Formula; Symmetry; System; Method; Result
4H-SiC; P63mc; Mg on Si's site next to a vacancy of C, 4H polytype, charge +1, spin 1/2, on the hexagonal site of Si and the quasi-cubic site of C, about C1 symmetry; DD-PBE0 on HSE06 geometries; "total net spin on carbon atoms 0.89 electrons; total net spin on magnesium atoms 0.05 electrons; total net spin on silicon atoms 0.06 electrons"
C; Fd-3m; O on C's site next to a vacancy of C, charge -2, spin 1, about Cs symmetry; DD-PBE0 on HSE06 geometries; "total net spin on carbon atoms 1.98 electrons; total net spin on oxygen atoms 0.02 electrons"